Calculated properties

Compound & Symmetry & Case & Method & Remark & Result \\
\hline
ZrIrPdAl & F-43m, cubic & - & r2SCAN+rVV10 & - & mean density of states in a window of roughly ±0.4 eV centred on E$_{F}$ 0.543 states/eV per atom \\
ZrMo$_{2}$SiC$_{4}$ & P3m1, trigonal & - & PET-OMat-S (machine-learned potential) & - & enthalpy of formation 0.1 eV per atom \\
Ba$_{2}$BiNbO$_{6}$ & I4/m, tetragonal & zirconium on the niobium site, 1 in 4 & PBEsol & - & substitution energy E$_{sub}$ -0.2 eV \\
Mg$_{3}$Cd$_{2}$HgTe$_{6}$ & Cm, monoclinic & neutral mercury-on-tellurium antisite (site 5 of 6), 36-atom cell, from the pure elements & LDA & doubtful: it includes the strain energy of another functional's geometry & formation energy E$_{f}$ 3.1 eV \\
Mg5Au3 & I4/mcm & (100) surface, 10.6 Å film & r2SCAN+SOC & doubtful: it includes the strain energy of another functional's geometry & surface energy γ 1.2 J/m² \\
Ni5Cu4 & I4/mmm & (001) surface, 3.5 Å film & HSE12s & doubtful & magnetic moment 0.6 Bohr magnetons per atom \\
ScIn$_{2}$AlGaN$_{5}$ & Cm, monoclinic & - & r²SCAN & doubtful & reciprocal of the direction-averaged inverse hole effective mass 0.655 m₀ \\
Sr2ZrPbO6 & P21/c & Bi substituting for Zr, 1 in 4 & LDA & doubtful: the moment doesn't fit the electron count, so bands are partly filled on this k-mesh & total magnetic moment per cell 0.780 μB; largest local magnetic moment (spin contribution) 0.110 μB \\
La5Pd2Al & Fmmm & In substituting for Al, 1 in 4 & rev-vdW-DF2 & doubtful: it includes the strain energy of another functional's geometry & substitution energy E$_{sub}$ -0.4 eV \\
SrMgSe$_{2}$ & R-3m, rhombohedral & lutetium on the strontium site, 1 in 7 & r²SCAN & - & theoretical width of the largest electronic gap close to E$_{F}$ 2.701 eV; theoretical E$_{LUMO}$ − E$_{HOMO}$ 0.000 eV \\
1T-HfS2 & P-3m1 & sheet, 3 layers & r2SCAN+D3(BJ) & - & VBM depth below vacuum 6.7 eV \\
(100) BaMgAsF surface & P4/nmm, tetragonal & 13.1 Å film & HSE06 & - & EA 2.1 eV \\
Ge3O4 & - & (010) film, about 12 Å thick & optPBE-vdW & - & VBM depth below vacuum 6.1 eV \\
Rb$_{2}$Cd$_{2}$SSe$_{2}$ & C2/m, monoclinic & neutral cadmium vacancy, 28-atom cell & r2SCAN+rVV10 & - & theoretical width of the largest electronic gap close to E$_{F}$ 1.727 eV; theoretical E$_{LUMO}$ − E$_{HOMO}$ 0.000 eV \\
(11-20) Al$_{2}$C surface & P-3m1, trigonal & 4.6 Å film & PBEsol & - & work function Φ 4.9 eV \\
Ra2FeTaO6 & Fm-3m & neutral Fe vacancy, 40-atom cell & r²SCAN & not the ground state; doubtful: the moment doesn't fit the electron count, so bands are partly filled on this k-mesh & total magnetic moment per cell 14.3 μB; largest local magnetic moment (spin contribution) 3.823 μB \\